- ScNi2Cd (Fm-3m), in the ScPd2Cd lattice: DFT-r2SCAN largest on-site spin moment 0.440 Bohr magnetons
- MnO (R-3m), -2.4% biaxial strain in the (0001) plane: PBEsol+U largest on-site spin moment 4.421 Bohr magnetons [lab value: unstrained MnO (NaCl type, rhombohedrally distorted, R-3m): ordered moment 4.7 μB (for Mn)]